Simulation summary

pristine molybdenum (110) substrate, surface Mo atom (bonded to 10 Mo, and to C and In of the adsorbate; level with the adsorbate-free surface's top heavy atom) beside the adsorbed product of the step InMe3 → InMe2* + Me*, θ = 0.89 nm⁻² by r2SCAN on r2SCAN+rVV10 geometries (remark: the product may have lower forms) → ground-state q_Bader(Mo) 0.12 e, Bader charge on core-ionised Mo, counting the hole's positive charge -0.32 e